tetragonal InReO5 in I-4, #82 by DFT (r2SCAN) => calculated density 5.75 g/cc, E_coh 5.12 eV per atom
rocksalt MnN by DFT (r2SCAN) => calculated density 6.22 g/cc
orthorhombic HfAs2 in Pnma, #62 by DFT (r2SCAN) => calculated density 9.66 g/cc, E_hull (compound itself excluded from the hull) -29 meV atom⁻¹, E_coh 4.88 eV per atom, electronic DOS g(E_F) 0.09 per eV per atom
UCoGeH2 in P63/mmc by DFT (PBEsol) => calculated density 11.39 g/cc, electronic DOS g(E_F) 1.44 per eV per atom
hexagonal Ti3Mo2GeC4 in P63/mmc, #194 by DFT (PBEsol) => calculated density 6.85 g/cc, E_hull (compound itself excluded from the hull) 18 meV atom⁻¹, electronic DOS g(E_F) 0.44 per eV per atom
CaCu2Sn in Fm-3m by DFT (r2SCAN) => calculated density 6.57 g/cc, E_coh 3.49 eV per atom, electronic DOS g(E_F) 0.234 per eV per atom
rhombohedral Co6Ta2O9(TeO3)2 in R32, #155 by r2SCAN+U+rVV10 => calculated density 6.51 g/cc, E_hull (compound itself excluded from the hull) 19 meV atom⁻¹
α-Cu2V2O7 by DFT (r2SCAN) => calculated density 4.03 g/cc, E_hull (compound itself excluded from the hull) 8 meV atom⁻¹, E_coh 5.25 eV per atom; vs observed: density = 3.969 g/cm³ (α, single crystal, measured density)